When NH₂/Ru(101̄5) (1.35 nm² surface supercell) is calculated with RPBE//rev-vdW-DF2 (remark: at best metastable in rev-vdW-DF2; a forced packing, past saturation), the ΔE_f per adsorbate at 17.7 nm^-2 vs. NH₃(g) and H₂(g), mean is 0.98 eV. When an adlayer of IrCp on Ir(211) (1.82 nm² surface supercell) is calculated with r²SCAN+rVV10//rev-vdW-DF2 (remark: not checked against measurements; lies above a mixture of thinner and denser layers in rev-vdW-DF2), the ΔE_f per adsorbate at 3.8 nm^-2 vs. Ir(s), CH₄(g), H₂(g), mean is 5.34 eV. When an adlayer of (CH3)3CN on Mo(110) (1.75 nm² cell) is calculated with optB88-vdW//rev-vdW-DF2 (remark: not checked against measurements), the integral formation energy per adsorbate at 0.6 nm⁻² coverage, vs. CH₄(g), NH₃(g) and H₂(g) is 0.59 eV, the integral formation energy per adsorbate at 1.1 nm⁻² coverage, vs. CH₄(g), NH₃(g) and H₂(g) is 0.54 eV, the integral formation energy per adsorbate at 1.7 nm⁻² coverage, vs. CH₄(g), NH₃(g) and H₂(g) is 0.53 eV, the integral formation energy per adsorbate at 2.3 nm⁻² coverage, vs. CH₄(g), NH₃(g) and H₂(g) is 0.51 eV, the integral formation energy per adsorbate at 2.9 nm⁻² coverage, vs. CH₄(g), NH₃(g) and H₂(g) is 0.65 eV and the integral formation energy per adsorbate at 3.4 nm⁻² coverage, vs. CH₄(g), NH₃(g) and H₂(g) is 0.85 eV. We ran r²SCAN+rVV10//rev-vdW-DF2 on CHC/Rh(111) (1.01 nm² surface supercell) (remark: the surface itself rearranges; the slab's lower magnetic state isn't used) and found that its ΔE_f per adsorbate at 9.9 nm^-2 vs. CH₄(g) and H₂(g), mean is 3.71 eV. When an adlayer of atomic O on Si-terminated tetragonal WSi2(112) (1.24 nm² cell) is calculated with optB88-vdW//rev-vdW-DF2 (remark: not checked against measurements; the surface itself rearranges; may be far too high, as forms that rebuild the surface were set aside), the average formation energy per adsorbate with respect to O₂ gas, 12.1 adsorbates/nm² is -3.89 eV, the average formation energy per adsorbate with respect to O₂ gas, 12.9 adsorbates/nm² is -3.88 eV, the average formation energy per adsorbate with respect to O₂ gas, 14.5 adsorbates/nm² is -3.82 eV and the average formation energy per adsorbate with respect to O₂ gas, 16.1 adsorbates/nm² is -3.77 eV. We ran optB88-vdW//rev-vdW-DF2 on an atomic hydrogen overlayer on ZrSi₂(021) (Si termination, c < a < b) (0.92 nm² surface supercell) (remark: not checked against measurements; the surface itself rearranges) and found that its average formation energy per adsorbate with respect to H₂ gas, 10.9 adsorbates/nm² is -0.22 eV, its average formation energy per adsorbate with respect to H₂ gas, 15.3 adsorbates/nm² is -0.16 eV and its average formation energy per adsorbate with respect to H₂ gas, 22.9 adsorbates/nm² is -0.07 eV. We ran r²SCAN+rVV10//rev-vdW-DF2 on an adlayer of atomic O on Si-terminated C49-TiSi2(021) (axes a < c < b) (1.36 nm² cell) (remark: not checked against measurements) and found that its average formation energy per adsorbate with respect to O₂ gas, 0.7 adsorbates/nm² is -3.77 eV, its average formation energy per adsorbate with respect to O₂ gas, 2.2 adsorbates/nm² is -3.80 eV and its average formation energy per adsorbate with respect to O₂ gas, 3.7 adsorbates/nm² is -3.79 eV. When O adlayer on IrSi(011) with Si termination, indexed with b < a < c (1.57 nm² surface supercell) is calculated with RPBE//rev-vdW-DF2 (remark: not checked against measurements; the surface itself rearranges), the average formation energy per adsorbate with respect to O₂ gas, 7.6 adsorbates/nm² is -2.14 eV and the average formation energy per adsorbate with respect to O₂ gas, 10.2 adsorbates/nm² is -2.04 eV. When N adlayer on the mixed Al/Co-terminated CoAl(110) surface (0.91 nm² surface supercell) is calculated with optB88-vdW//rev-vdW-DF2 (remark: not checked against measurements; the surface itself rearranges), the average formation energy per adsorbate with respect to N₂ gas, 11.0 adsorbates/nm² is -0.37 eV and the average formation energy per adsorbate with respect to N₂ gas, 13.2 adsorbates/nm² is -0.24 eV. We ran r²SCAN+rVV10//rev-vdW-DF2 on an adlayer of iPr-amd on Cu(111) (1.41 nm² cell, iPr-amd: N,N'-diisopropylacetamidinate) (remark: not checked against measurements; the surface itself rearranges; at best metastable in rev-vdW-DF2; a forced packing, past saturation) and found that its integral formation energy per adsorbate at 2.8 nm⁻² coverage, vs. CH₄(g), NH₃(g) and H₂(g) is 8.96 eV. We ran RPBE//rev-vdW-DF2 on (CH₃)₃CN(ads) on tetragonal MoSi₂(112), Si termination (1.24 nm² surface supercell) (remark: not checked against measurements; the surface itself rearranges; a forced packing, past saturation) and found that its integral formation energy per adsorbate at 4.8 nm⁻² coverage, vs. CH₄(g), NH₃(g) and H₂(g) is 5.46 eV. When a layer of CHC adsorbed on the nickel/silicon-terminated (010) face of NiSi (indexed with b < a < c) (1.16 nm² surface supercell) is calculated with RPBE//rev-vdW-DF2 (remark: not checked against measurements; the surface itself rearranges; at best metastable in rev-vdW-DF2), the ΔE_f per adsorbate at 11.3 nm^-2 vs. CH₄(g) and H₂(g), mean is 4.34 eV. We ran r²SCAN+rVV10//rev-vdW-DF2 on adsorbed CH₃CH(CH₂)CH₃ on the Al/Ni-terminated (110) surface of NiAl (0.94 nm² surface supercell) (remark: not checked against measurements; at best metastable in rev-vdW-DF2; a forced packing, past saturation) and found that its ΔE_f per adsorbate at 8.5 nm^-2 vs. CH₄(g) and H₂(g), mean is 5.97 eV. We ran r²SCAN+rVV10//rev-vdW-DF2 on N(CH₃)₂-covered Si-terminated Mo₃Si(110) (1.35 nm² surface supercell) (remark: not checked against measurements) and found that its integral formation energy per adsorbate at 0.7 nm⁻² coverage, vs. CH₄(g), NH₃(g) and H₂(g) is 1.20 eV, its integral formation energy per adsorbate at 1.5 nm⁻² coverage, vs. CH₄(g), NH₃(g) and H₂(g) is 1.19 eV, its integral formation energy per adsorbate at 2.2 nm⁻² coverage, vs. CH₄(g), NH₃(g) and H₂(g) is 1.20 eV, its integral formation energy per adsorbate at 3.0 nm⁻² coverage, vs. CH₄(g), NH₃(g) and H₂(g) is 1.20 eV, its integral formation energy per adsorbate at 3.7 nm⁻² coverage, vs. CH₄(g), NH₃(g) and H₂(g) is 1.33 eV and its integral formation energy per adsorbate at 4.4 nm⁻² coverage, vs. CH₄(g), NH₃(g) and H₂(g) is 1.42 eV. We ran RPBE//rev-vdW-DF2 on atomic Ta adlayer on Si-terminated TaSi₂(101̄2) (1.53 nm² surface supercell) (remark: not checked against measurements; the surface itself rearranges; lies above a mixture of thinner and denser layers in rev-vdW-DF2) and found that its mean formation energy per adsorbate at 3.9 per nm², against Ta(s) is 0.45 eV. When the Si-terminated (210) surface of TiSi (indexed with b < c < a) with a layer of adsorbed Cl atoms (0.97 nm² surface supercell) is calculated with optB88-vdW//rev-vdW-DF2 (remark: not checked against measurements), the average formation energy per adsorbate with respect to Cl₂ gas, 1.0 adsorbates/nm² is -2.39 eV, the average formation energy per adsorbate with respect to Cl₂ gas, 2.1 adsorbates/nm² is -2.39 eV, the average formation energy per adsorbate with respect to Cl₂ gas, 3.1 adsorbates/nm² is -2.35 eV, the average formation energy per adsorbate with respect to Cl₂ gas, 4.1 adsorbates/nm² is -2.34 eV, the average formation energy per adsorbate with respect to Cl₂ gas, 6.2 adsorbates/nm² is -2.20 eV and the average formation energy per adsorbate with respect to Cl₂ gas, 7.2 adsorbates/nm² is -2.13 eV. We ran r²SCAN+rVV10//rev-vdW-DF2 on an adlayer of OH on Si-terminated MnP-type RhSi(011) (axes b < a < c) (1.58 nm² cell) (remark: not checked against measurements; the surface itself rearranges; lies above a mixture of thinner and denser layers in rev-vdW-DF2) and found that its ΔE_f per adsorbate at 6.3 nm^-2 vs. H₂O(g) and H₂(g), mean is -1.11 eV, its ΔE_f per adsorbate at 7.6 nm^-2 vs. H₂O(g) and H₂(g), mean is -0.98 eV, its ΔE_f per adsorbate at 10.1 nm^-2 vs. H₂O(g) and H₂(g), mean is -0.80 eV and its ΔE_f per adsorbate at 12.6 nm^-2 vs. H₂O(g) and H₂(g), mean is -0.71 eV. We ran RPBE//rev-vdW-DF2 on atomic B adlayer on Pt(111) (1.29 nm² surface supercell) (remark: the surface itself rearranges; lies above a mixture of thinner and denser layers in rev-vdW-DF2) and found that its ΔE_f per adsorbate at 4.7 nm^-2 vs. BH₃(g) and H₂(g), mean is -1.50 eV. When SiH₃-covered Si-terminated NbSi₂(101̄2) (1.53 nm² surface supercell) is calculated with RPBE//rev-vdW-DF2 (remark: not checked against measurements; at best metastable in rev-vdW-DF2), the ΔE_f per adsorbate at 9.8 nm^-2 vs. SiH₄(g) and H₂(g), mean is 0.50 eV. When an adlayer of atomic Ni on Si-terminated NiSi2(111) (1.15 nm² cell) is calculated with RPBE//rev-vdW-DF2 (remark: not checked against measurements; the surface itself rearranges), the mean formation energy per adsorbate at 13.0 per nm², against Ni(s) is -0.35 eV, the mean formation energy per adsorbate at 15.6 per nm², against Ni(s) is -0.36 eV, the mean formation energy per adsorbate at 16.5 per nm², against Ni(s) is -0.31 eV and the mean formation energy per adsorbate at 18.2 per nm², against Ni(s) is -0.23 eV. When N adlayer on the mixed Al/Rh-terminated RhAl(110) surface (1.01 nm² surface supercell) is calculated with optB88-vdW//rev-vdW-DF2 (remark: not checked against measurements; the surface itself rearranges), the average formation energy per adsorbate with respect to N₂ gas, 5.9 adsorbates/nm² is 0.09 eV, the average formation energy per adsorbate with respect to N₂ gas, 7.9 adsorbates/nm² is 0.18 eV, the average formation energy per adsorbate with respect to N₂ gas, 9.9 adsorbates/nm² is 0.22 eV and the average formation energy per adsorbate with respect to N₂ gas, 11.9 adsorbates/nm² is 0.28 eV. When an adlayer of NH on Co/Si-terminated CoSi2(110) (1.21 nm² cell) is calculated with r²SCAN+rVV10//rev-vdW-DF2 (remark: not checked against measurements; may be too high, as it was run without spin), the ΔE_f per adsorbate at 0.8 nm^-2 vs. NH₃(g) and H₂(g), mean is -0.73 eV, the ΔE_f per adsorbate at 2.5 nm^-2 vs. NH₃(g) and H₂(g), mean is -0.76 eV and the ΔE_f per adsorbate at 4.9 nm^-2 vs. NH₃(g) and H₂(g), mean is -0.71 eV. When Cl adlayer on PtSi(011) with Si termination, indexed with b < a < c (1.58 nm² surface supercell) is calculated with r²SCAN+rVV10//rev-vdW-DF2 (remark: not checked against measurements; the surface itself rearranges), the average formation energy per adsorbate with respect to Cl₂ gas, 10.1 adsorbates/nm² is -1.93 eV. We ran rev-vdW-DF2 on an adlayer of SiCl on Ni-terminated δ-Ni2Si(100) (axes b < a < c) (1.05 nm² cell) (remark: not checked against measurements) and found that its integral formation energy per adsorbate at 1.0 nm⁻² coverage, vs. SiH₄(g), HCl(g) and H₂(g) is -1.75 eV, its integral formation energy per adsorbate at 5.7 nm⁻² coverage, vs. SiH₄(g), HCl(g) and H₂(g) is -1.93 eV, its integral formation energy per adsorbate at 7.6 nm⁻² coverage, vs. SiH₄(g), HCl(g) and H₂(g) is -1.95 eV, its integral formation energy per adsorbate at 8.6 nm⁻² coverage, vs. SiH₄(g), HCl(g) and H₂(g) is -1.79 eV, its integral formation energy per adsorbate at 9.6 nm⁻² coverage, vs. SiH₄(g), HCl(g) and H₂(g) is -1.66 eV and its integral formation energy per adsorbate at 10.5 nm⁻² coverage, vs. SiH₄(g), HCl(g) and H₂(g) is -1.48 eV. When an adlayer of atomic Br on Al-terminated Al3Ti(110) (1.4 nm² cell) is calculated with optB88-vdW//rev-vdW-DF2 (remark: not checked against measurements; the surface itself rearranges; at best metastable in rev-vdW-DF2; may be far too high, as forms that rebuild the surface were set aside), the average formation energy per adsorbate with respect to Br₂ gas, 9.3 adsorbates/nm² is -1.76 eV. When I adlayer on the mixed Si/Ti-terminated Ti₅Si₃(0001) surface (1.44 nm² surface supercell) is calculated with r²SCAN+rVV10//rev-vdW-DF2 (remark: not checked against measurements; run without spin, with rev-vdW-DF2's change with spin added; the program warned about an electronic state), the average formation energy per adsorbate with respect to I2 gas, 0.7 adsorbates/nm² is -3.14 eV, the average formation energy per adsorbate with respect to I2 gas, 1.4 adsorbates/nm² is -3.16 eV, the average formation energy per adsorbate with respect to I2 gas, 3.5 adsorbates/nm² is -2.41 eV, the average formation energy per adsorbate with respect to I2 gas, 5.6 adsorbates/nm² is -1.91 eV and the average formation energy per adsorbate with respect to I2 gas, 6.9 adsorbates/nm² is -1.67 eV. We ran rev-vdW-DF2 on CHC-covered Al-terminated Al₃Ta(110) (1.4 nm² surface supercell) (remark: not checked against measurements; the surface itself rearranges; lies above a mixture of thinner and denser layers in rev-vdW-DF2) and found that its ΔE_f per adsorbate at 5.7 nm^-2 vs. CH₄(g) and H₂(g), mean is 3.21 eV. We ran RPBE//rev-vdW-DF2 on adsorbed CH₂CHCH₂ on the Al/Ir-terminated (110) surface of IrAl (1.02 nm² surface supercell) (remark: not checked against measurements) and found that its ΔE_f per adsorbate at 1.0 nm^-2 vs. CH₄(g) and H₂(g), mean is 3.01 eV, its ΔE_f per adsorbate at 2.0 nm^-2 vs. CH₄(g) and H₂(g), mean is 3.02 eV, its ΔE_f per adsorbate at 2.9 nm^-2 vs. CH₄(g) and H₂(g), mean is 3.13 eV, its ΔE_f per adsorbate at 3.9 nm^-2 vs. CH₄(g) and H₂(g), mean is 3.22 eV, its ΔE_f per adsorbate at 4.9 nm^-2 vs. CH₄(g) and H₂(g), mean is 3.64 eV and its ΔE_f per adsorbate at 7.8 nm^-2 vs. CH₄(g) and H₂(g), mean is 4.62 eV. When the Si-terminated (210) surface of HfSi (indexed with b < c < a) with a layer of adsorbed I atoms (1.07 nm² surface supercell) is calculated with r²SCAN+rVV10//rev-vdW-DF2 (remark: not checked against measurements), the average formation energy per adsorbate with respect to I2 gas, 6.5 adsorbates/nm² is -1.73 eV and the average formation energy per adsorbate with respect to I2 gas, 7.5 adsorbates/nm² is -1.48 eV. We ran RPBE//rev-vdW-DF2 on the NH adlayer on the Mo/N-terminated β-Mo₂N(001) surface (1.08 nm² surface supercell) (remark: not checked against measurements; the surface itself rearranges; at best metastable in rev-vdW-DF2) and found that its ΔE_f per adsorbate at 13.0 nm^-2 vs. NH₃(g) and H₂(g), mean is 0.78 eV. We ran r²SCAN+rVV10//rev-vdW-DF2 on atomic O adlayer on Si-terminated Mo₅Si₃(110) (1.01 nm² surface supercell) (remark: not checked against measurements; the surface itself rearranges; lies above a mixture of thinner and denser layers in rev-vdW-DF2) and found that its average formation energy per adsorbate with respect to O₂ gas, 13.9 adsorbates/nm² is -3.46 eV and its average formation energy per adsorbate with respect to O₂ gas, 15.9 adsorbates/nm² is -3.52 eV. When N-terminated ε-TaN(101̄1) with an adsorbed layer of CHC (1.12 nm² surface supercell) is calculated with RPBE//rev-vdW-DF2 (remark: not checked against measurements), the ΔE_f per adsorbate at 0.9 nm^-2 vs. CH₄(g) and H₂(g), mean is 2.59 eV, the ΔE_f per adsorbate at 2.7 nm^-2 vs. CH₄(g) and H₂(g), mean is 2.69 eV, the ΔE_f per adsorbate at 3.6 nm^-2 vs. CH₄(g) and H₂(g), mean is 2.69 eV, the ΔE_f per adsorbate at 4.5 nm^-2 vs. CH₄(g) and H₂(g), mean is 3.14 eV, the ΔE_f per adsorbate at 5.4 nm^-2 vs. CH₄(g) and H₂(g), mean is 3.42 eV and the ΔE_f per adsorbate at 6.3 nm^-2 vs. CH₄(g) and H₂(g), mean is 3.65 eV.